First-principles data

When the phosphorus interstitial (Pᵢ) in trigonal Mg₂ZnO₃ [P3̄m1] is calculated with r2SCAN, against HSE06's band edges, the donor depth below E_c is 1.86 eV, the acceptor ionization energy is 3.26 eV and the deepest defect transition level, from the nearer of the VBM and CBM is 2.01 eV.

When UCr2Al20 [Fd-3m] is calculated with r²SCAN, the v_F (rms) is 3.09 10⁵ m/s, the unscreened plasma frequency along a is 2.76 eV, the ω_p,b is 2.76 eV and the ω_p,c is 2.76 eV.

We ran r2SCAN, harmonic on Cu2ZnSnSe2S2 [Fmm2] and found that its min ω_opt(Γ) (r2SCAN, < 0 if imaginary) is 64 cm⁻¹, its highest Γ-point phonon frequency without LO-TO splitting (r2SCAN) is 316 cm⁻¹, its ω_min at cell-doubling q-points (r2SCAN, negative if imaginary) is 46 cm⁻¹, its phonon cutoff frequency from r2SCAN is 328 cm⁻¹, its average phonon frequency ⟨ω⟩ calculated with r2SCAN is 169 cm⁻¹ and its r2SCAN first phonon gap ω_top/ω_bottom (no gap = 1) is 1.04.

When the beryllium interstitial (Beᵢ) in Zr₂AlN MAX phase is calculated with r²SCAN, the interstitial beryllium binding energy is 0.33 eV, the relaxation volume of one Be interstitial is 1.7 Å3 and the net cell magnetic moment change ΔM for one added Be atom is 0.00 μ_B.

We ran r²SCAN on Ba8PtO2 [C2/m] and found that its ρ_calc is 3.95 g/cc, its energy above the convex hull of competing phases is 15 meV/atom, its E_coh is 3.72 eV atom⁻¹ and its N(E_F) is 0.63 per eV per atom.

We ran r2SCAN+rVV10 on langasite-type Ca₃Ga₃TaSi₂O₁₄ and found that its total magnetic moment per atom is 0.00 μB/atom.

We ran HSE06+D3 on monoclinic MgPSe₂S [C2/m] and found that its average volume per atom is 21.7 Å^3/atom.

When rhombohedral RbScO₂ [R3̄m] is calculated with r2SCAN+rVV10, the K_0 is 110 GPa.